DFT results

compound; case; theory; remark; reactive adsorption energy relative to the gas-phase molecule (negative = exothermic) [eV]
GaMe3 adsorbed on bare Ge(100), with buckled dimers (p(2×2)); coverage 0.78 per nm², reacted: split into GaC2H6 (on Ge) and CH3 (on Ge), 1 Ga-C bond opened; RPBE-D3//r²SCAN+rVV10; "the same calculation in r2SCAN+rVV10 missed its lab check; other products may be lower"; -1.65